{"formula": "Cu5Co2", "sg": "No. 12", "case": "(100) surface, 8.2 Å thin film", "xc": "optPBE-vdW", "electronic density of states near the Fermi level (within about 0.2 eV) [states/eV per atom]": 0.769, "spin polarization around the Fermi energy [%]": -56.81, "maximum spin magnetic moment on a single atom [μ_B]": 1.590}
{"formula": "SnAs", "sg": "No. 194", "case": "(10-10) surface, 6.9 Å thin film", "xc": "r2SCAN meta-GGA", "remark": "doubtful", "electronic density of states near the Fermi level (within about 0.2 eV) [states/eV per atom]": 0.375}